Computed values

Task: estimate the revPBE result for B1 lanthanum monoarsenide (+4.5% biaxial strain parallel to (001)) (remark: without LO-TO splitting).
Answer: highest zone-center phonon frequency 140 cm-1

Q: What does r2SCAN meta-GGA give for monoclinic IrNi2Cu2Al5 (space group Cm) (+1% biaxial strain parallel to (001))?
A: The computed band gap is 0.00 eV.

Q: What does PET-OMat-S (machine-learned potential) give for TaNbMo6 (space group P4/mmm)?
A: The lowest optical phonon at the zone centre (negative if imaginary) is 68.19 cm⁻¹.

Q: What does DFT-LDA give for trigonal Mn2Sb2O5 (space group P-3m1)?
A: The largest spin moment on one atom is 4.714 μB.

Task: estimate the GGA-PBE result for tetragonal Re2MoO9 (space group P4/mmm) (+1.2% biaxial strain parallel to (001)) (remark: doubtful).
Answer: density of states within about 0.4 eV of the Fermi level 0.180 states/eV per atom and energy relative to the unstrained cell 7.068 meV/atom

Q: What does PBE+D3(BJ) give for monoclinic Hf3ZrS5Se3 (space group Pm)?
A: The formation energy is -1.56 eV/atom.

Task: estimate the r2SCAN+D3(BJ) result for a sheet of NaSbSeTe (-1.2% uniaxial strain along a shortest lattice vector).
Answer: electron affinity 4.27 eV

Q: What does MACE-MPA-0 (machine-learned potential) give for trigonal TaNb2N3 (space group P-3m1)?
A: The formation energy is -0.94 eV/atom.

Task: estimate the MACE-MPA-0 (machine-learned potential) result for a 2D sheet of WHfTe4 (strained +1.5% along both in-plane axes).
Answer: lowest optical phonon at the zone centre (negative if imaginary) 51.85 cm⁻¹

Q: What does GGA-PBEsol give for monoclinic Cs2PNO6 (space group Pm) (+2% biaxial strain parallel to (100))?
A: The lattice constant a is 4.978 Å, the lattice constant b is 6.123 Å, the lattice constant c is 7.843 Å, the density is 2.975 g/cm³, the mean distance to the nearest neighbour is 1.703 Å and the shortest distance from Cs to its first shell of neighbours is 2.997 Å.

Q: What does PW91 give for trigonal BaSr2MgSi2O8 (space group P-3m1) (remark: doubtful: it includes the strain energy of another functional's geometry)?
A: The formation energy is -2.99 eV/atom.

Task: estimate the SevenNet-0+D3(BJ) (machine-learned potential) result for rhombohedral double perovskite Ba2BiTaO6 (-0.8% biaxial strain parallel to (0001)).
Answer: volume 15.8 Å³/atom